Calculated properties

m-HfO2, V_O–F_O complex, O sites with 4 Hf ligands, mean bond length 2.20 Å, and 3 Hf ligands, mean bond length 2.08 Å, net spin moment 1 μB when the charge is 0 and 0 μB when it is -1 by r²SCAN → mass-weighted displacement ΔQ between the charge states (0/-1) 1.87 amu^½ Å, largest displacement of an atom between the charge states (0/-1) 0.07 Å